According to GGA-PBE, Co₅NiCu₂ [P2/m] (remark: doubtful: it includes the strain energy of another functional's geometry) has a ΔH_mix relative to Ni₃Cu (R3̄m) and Co₃Cu (R3̄m) of 11.19 meV per atom.